{"formula": "dissociation of CH3CH* into CH3C* and H* on N-terminated ε-TaN(10-11)", "xc": "r2SCAN+rVV10//rev-vdW-DF2", "remark": "the same calculation in rev-vdW-DF2 missed its lab check", "barrier height from the adsorbed reactant to the transition state [eV]": 0.45}